Simulation summary

With r2SCAN, we obtain for the F atom at the [1-100]-axis symmetric tilt grain boundary on the (11-21) plane of hcp Ru (area per solute atom of 0.84 nm²) (remark: only its sign was checked against measurements; the host has moments that may be an artifact) a Rice-Wang change in the work of separation per solute atom (negative if embrittling) (solute at its most stable site on either fracture surface) of -4.51 eV and a change in the work of separation per area (solute at its most stable site on either fracture surface) of -0.86 J/m².